Computed values

CuNaBa4O6 (#12) by DFT-r2SCAN => volume 18 A^3/atom
CuKCl2 (#122) by CHGNet 0.3.0 (machine-learned potential) => volume 25 A^3/atom